| Formula | Space group | Case | Functional | Result |
|---|---|---|---|---|
| CaZn₂N₂ | P3̄m1 | CB electrons | r2SCAN with spin–orbit coupling | S at carrier concentration 1e+18 cm⁻³ and T = 900 K -411 uV/K; S at carrier concentration 1e+19 cm⁻³ and T = 900 K -222 uV/K; S at carrier concentration 1e+20 cm⁻³ and T = 900 K -84 uV/K |
| KAs4O6I | P6/mmm | electrons | r2SCAN with spin–orbit coupling | S at carrier concentration 1e+18 cm⁻³ and T = 600 K -622 uV/K; S at carrier concentration 1e+19 cm⁻³ and T = 600 K -425 uV/K; S at carrier concentration 1e+20 cm⁻³ and T = 600 K -238 uV/K; S at carrier concentration 1e+21 cm⁻³ and T = 600 K -89 uV/K |